DFT results

## low-density amorphous structure of InGaZnO4 at 5.24 grams per cubic centimetre, In atom (bonded to 4 O at 2.04 to 2.12 Å), defect-free, quenched sample 1
r2SCAN results
remark: such values missed their lab check, which had only other elements; a learned potential made the glass
¹¹⁵In NMR quadrupolar coupling parameter C_Q: -225 MHz
asymmetry ηQ of the quadrupole coupling tensor: 0.24